Computed values

According to DFT (r2SCAN), Pd2B in Pnnm has a wavelength (dip in reflectance) of 620 nm and a reflectance (dip in reflectance) of 38 %. According to DFT (r2SCAN), GaAuAgCu in F-43m has a colour CIELAB (L*) of 77, a colour CIELAB (a*) of 34, a colour CIELAB (b*) of 7 and a colour CIELAB (C*) of 35.